First-principles data

1. AlH(CH3)2* → AlH(CH3)* + CH3* on the Al/Rh-terminated RhAl(110) surface with 15.8 preadsorbed Al atoms/nm², slab cell with a surface area of 1.01 nm²: r2SCAN+rVV10//rev-vdW-DF2 (remark: the same calculation in rev-vdW-DF2 missed its lab check on clean surfaces' barriers; the surface itself rearranges; an adsorbed state may be short-lived) ETS − E(separately adsorbed products) 0.12 eV